Sc₂GaAlN₄ (space group I4̄) (under uniaxial strain of -3% in the [110] direction) was studied in r²SCAN (remark: without LO-TO splitting), where its top optical phonon equals 670 cm-1.